{"compound": "L12 Pd3Ti", "system": "-1.5% (111) biaxial strain", "method": "HSE06", "calculated bandgap energy [eV]": 0.00}
{"compound": "monoclinic BiCaBO4", "space_group": "C2/m, no. 12", "method": "PBEsol+D3", "calculated bandgap energy [eV]": 2.93}